According to rev-vdW-DF2, iPrOH adsorbed on bare Cu(111) (coverage 1.14 per nm², intact) has a shortest bond from adsorbate O to surface Cu of 2.24 Å.